* amorphous InGaZnO4 (cooled at 270 K/ps), O atom (neighbours Ga at 1.86 Å (which has 4 O), Zn at 2.05 Å (4 O), In at 2.18 Å (6 O), In at 2.36 Å (6 O); 2.58 Å from the defect) at an O vacancy (charge 0; the missing O was bonded to 1 In, 2 Ga and 1 Zn; nearest metals In at 1.2 Å, Ga at 1.7 Å, Ga at 2.3 Å, Zn at 2.6 Å and In at 3.6 Å): HSE06 on r²SCAN geometries (remark: such values missed their lab check; a learned potential made the glass) ¹⁷O quadrupole coupling C_Q (eQV_zz/h) 1.91 MHz, electric-field-gradient (EFG) asymmetry η 0.52